Computed values

low-density amorphous InGaZnO₄ (5.24 g/cm³), O atom (neighbours Ga at 2.02 Å (which has 5 O), Ga at 2.08 Å (4 O), In at 2.14 Å (4 O), In at 2.24 Å (5 O)), quenched sample no. 3, free of defects, convolved with a 1 eV broadening function, energies calibrated on the observed peak of ZnO by r2SCAN with a full core hole (remark: such values missed their lab check; a learned potential made the glass) → oxygen K-edge photoabsorption onset (defined by σ reaching 0.25 Mb) 531.31 eV, O K-edge XAS centroid (528–548 eV) 538.30 eV, energy of the 1st of 3 peaks in the oxygen K-edge X-ray absorption spectrum 536.1 eV, O K-edge NEXAFS peak energy (2nd peak out of 3) 538.3 eV, O K-edge XAS peak energy E_peak (3rd of 3) 541.3 eV